Calculated properties

compound & symmetry & method & electronic DOS in a window of about ±0.2 eV centered on the Fermi energy [states/eV per atom] \\
\hline
ReWS$_2$Se$_2$ & P3m1 & rev-vdW-DF2 & 0.497 \\